Simulation summary

Crystal, Case, Theory, Shortest Cr–O bond length (central atom to ligand) [angstrom], max. central atom-ligand distance d(Cr-O) [angstrom], θ_min(O–Cr–O) [degrees], Largest angle subtended at Cr by two O atoms [degrees]
gaseous CrO2(OH)(OiPr)⁻, "doublet, anion of: hydroxo(isopropoxo)dioxochromium", ωB97X-D3(BJ), 1.587, 1.837, 94, 117